DFT results

* diamond cubic Si (Fd-3m), Y on Si's site, charge 0, spin 1/2, about C1 symmetry, nucleus: Si with 3 Si at 2.32 to 2.35 Å and 1 Y at 2.80 Å, part of the defect and with the most spin: HSE06 (remark: sensitive to the k-mesh) N↑ − N↓ in the atom's Voronoi cell 0.362 electrons, local s-channel spin population (PAW-sphere projection) 0.035 electrons, integrated p spin density inside the atomic PAW sphere 0.129 electrons, atomic d spin population ρd (PAW sphere) -0.001 electrons